{"formula": "Ca-substituted rocksalt MgO (4 Ca_Mg per 16-f.u. cell)", "case": "single SQS, relaxed to zero stress", "xc": "HSE06 on r²SCAN+rVV10 geometries", "remark": "not checked against measurements", "energy relative to 0.75 rock-salt MgO + 0.25 rock-salt CaO [meV per formula unit]": 178.1}